First-principles data

La3Pt3P2 (Cmcm, #63) | PET-OMAD-S (machine-learned potential) | Voigt–Reuss–Hill shear modulus: 23.35 GPa | modulus of elasticity (Hill average): 64.06 GPa | νH: 0.371 | longitudinal wave speed cL in a polycrystal: 3.362 km s⁻¹ | S-wave velocity of the polycrystalline material: 1.520 km s⁻¹ | θD from the mean sound velocity: 182.6 K
Mg3RhCu2 (P-3m1) | PET-OMAD-S (machine-learned potential) | Voigt–Reuss–Hill shear modulus: 29.45 GPa | modulus of elasticity (Hill average): 79.33 GPa | C11: 157.0 GPa | C12: 63.89 GPa | C13: 43.35 GPa | C33: 163.3 GPa
BaSrUNiO6 (F-43m) | PET-OMat-S (machine-learned potential) | Voigt–Reuss–Hill shear modulus: 51.19 GPa | modulus of elasticity (Hill average): 133.6 GPa | maximum phonon frequency at Γ (simulation cell): 736.0 cm-1 | νH: 0.305 | longitudinal wave speed cL in a polycrystal: 5.092 km s⁻¹ | S-wave velocity of the polycrystalline material: 2.696 km s⁻¹
BaSrS2O8 (P-3m1, #164) | SevenNet-l3i5+D3(BJ) (machine-learned potential) | Voigt–Reuss–Hill shear modulus: 18.75 GPa | modulus of elasticity (Hill average): 50.03 GPa | C11: 77.86 GPa | C12: 40.56 GPa | C13: 35.53 GPa | C33: 73.64 GPa
InAlS3 (C2/m, #12) | MACE-MPA-0+D3(BJ) (machine-learned potential) | Voigt–Reuss–Hill shear modulus: 18.78 GPa | modulus of elasticity (Hill average): 48.24 GPa | νH: 0.284
SrV2O6 (C2/m, #12) | PET-OMAD-S+D3(BJ) (machine-learned potential) | Voigt–Reuss–Hill shear modulus: 49.63 GPa | modulus of elasticity (Hill average): 125.8 GPa | νH: 0.268 | longitudinal wave speed cL in a polycrystal: 6.092 km s⁻¹ | S-wave velocity of the polycrystalline material: 3.431 km s⁻¹ | θD from the mean sound velocity: 489.7 K
BaRa3F8 (Pm-3m) | PET-MAD-S 1.6 (machine-learned potential) | Voigt–Reuss–Hill shear modulus: 22.98 GPa | modulus of elasticity (Hill average): 60.34 GPa | maximum phonon frequency at Γ (simulation cell): 269.0 cm-1 | alloy formation enthalpy from the Fm-3m parent compounds RaF2 and BaF2: -10.04 meV/atom | νH: 0.313 | longitudinal wave speed cL in a polycrystal: 3.708 km s⁻¹
Pt2CoRu5Al8 (I4/mmm, #139) | PET-OMat-S (machine-learned potential) | Voigt–Reuss–Hill shear modulus: 94.87 GPa | modulus of elasticity (Hill average): 243.8 GPa | maximum phonon frequency at Γ (simulation cell): 365.9 cm-1 | alloy formation enthalpy from the P4/mmm parent compounds PtCo3Al4 and PtRu3Al4: -9.561 meV/atom | νH: 0.285 | longitudinal wave speed cL in a polycrystal: 5.939 km s⁻¹
KInH (R-3m) | PET-MAD-S 1.6 (machine-learned potential) | Voigt–Reuss–Hill shear modulus: 12.62 GPa | modulus of elasticity (Hill average): 31.15 GPa | C11: 42.30 GPa | C12: 9.53 GPa | C13: 9.19 GPa | C33: 36.17 GPa
YNpSb2 (P4/mmm, #123) | PET-OMat-S (machine-learned potential) | Voigt–Reuss–Hill shear modulus: 29.01 GPa | modulus of elasticity (Hill average): 74.25 GPa | C11: 92.46 GPa | C12: 63.92 GPa | C13: 10.79 GPa | C33: 150.4 GPa
wurtzite CdO (P63mc) | r2SCAN | Voigt–Reuss–Hill shear modulus: 15.36 GPa | modulus of elasticity (Hill average): 43.85 GPa | C11: 142.2 GPa | C12: 111.0 GPa | C13: 93.98 GPa | C33: 92.50 GPa
PtNi2Cu3 (R-3m, #166) | MACE-MPA-0 (machine-learned potential) | Voigt–Reuss–Hill shear modulus: 60.38 GPa | modulus of elasticity (Hill average): 161.2 GPa | C11: 266.7 GPa | C12: 139.8 GPa | C13: 93.89 GPa | C33: 278.0 GPa
Li8Te3SeO16 (P2) | PBEsol | Voigt–Reuss–Hill shear modulus: 42.45 GPa | modulus of elasticity (Hill average): 106.8 GPa | maximum phonon frequency at Γ (simulation cell): 773.9 cm-1 | alloy formation enthalpy from the P4122 parent compounds Li2TeO4 and Li2SeO4: 4.830 meV/atom | νH: 0.258 | longitudinal wave speed cL in a polycrystal: 5.488 km s⁻¹
Sb2STe2 (P2/m, #10) | PET-OMAD-S+D3(BJ) (machine-learned potential) | Voigt–Reuss–Hill shear modulus: 22.19 GPa | modulus of elasticity (Hill average): 57.37 GPa | νH: 0.293
V5Ru6Si (Cmmm, #65) | MACE-MPA-0 (machine-learned potential) | Voigt–Reuss–Hill shear modulus: 61.86 GPa | modulus of elasticity (Hill average): 170.9 GPa | νH: 0.381 | longitudinal wave speed cL in a polycrystal: 5.909 km s⁻¹ | S-wave velocity of the polycrystalline material: 2.589 km s⁻¹ | θD from the mean sound velocity: 367.1 K
Ba2InGa3O8 (R-3m, #166) | r2SCAN | Voigt–Reuss–Hill shear modulus: 24.99 GPa | modulus of elasticity (Hill average): 70.59 GPa | νH: 0.412 | longitudinal wave speed cL in a polycrystal: 5.220 km s⁻¹ | S-wave velocity of the polycrystalline material: 2.017 km s⁻¹ | θD from the mean sound velocity: 282.3 K